{"compound": "intermetallic Sc6MnRh5", "space_group": "Immm", "method": "r2SCAN", "shortest Sc–Rh distance [Å]": 2.76, "shortest Sc–Mn distance [Å]": 2.84}
{"compound": "intermetallic YIr2Ga5", "space_group": "Immm", "system": "Ir-193 Mossbauer data", "method": "r2SCAN", "Ir Mössbauer shift δ (w.r.t. Ir metal) [mm/s]": 0.55}
{"compound": "Y4InSnN2 (yttrium indium tin nitride)", "space_group": "P-6m2", "method": "r2SCAN", "volume per atom [Å³/atom]": 21}
{"compound": "Y2ZnAl", "space_group": "Fm-3m", "method": "r2SCAN", "volume per atom [Å³/atom]": 23}
{"compound": "intermetallic MgIn3Sn4", "space_group": "P4/mmm", "method": "r2SCAN", "shortest Mg–Sn distance [Å]": 3.15, "shortest In–Sn distance [Å]": 3.31}
{"compound": "AsSeS", "space_group": "C2/m", "method": "r²SCAN+rVV10", "volume per atom [Å³/atom]": 23}
{"compound": "PdAlSi (palladium aluminum silicide)", "space_group": "F-43m", "method": "r2SCAN", "n(Pd 4d) per atom summed over filled states": 9.3, "palladium 4d band centre (filled states only, Fermi level at zero) [eV]": -4.67, "n(Al 3p) per atom summed over filled states": 2.0, "aluminum 3p band centre (filled states only, Fermi level at zero) [eV]": -4.21, "n(Si 3p) per atom summed over filled states": 2.8, "silicon 3p band centre (filled states only, Fermi level at zero) [eV]": -3.63}
{"compound": "Sc4InC2Sb", "space_group": "P-6m2", "method": "r2SCAN", "plasma frequency [eV]": 4.25, "Fermi velocity vF (rms) [×10⁵ m/s]": 6.38, "ρ0λ product [×10⁻¹⁶ Ω m²]": 21.7, "min. plasma freq. [eV]": 0.38, "maximum plasma frequency [eV]": 5.20, "resistivity × MFP along the best axis [×10⁻¹⁶ Ω m²]": 14.6}